DFT results

## Cu2ZnSiTe2Se2 (space group Fmm2), (100) surface, ending in half a plane of Cu over Se, from the bulk band edges
HSE06 results
ionization energy: 5.4 eV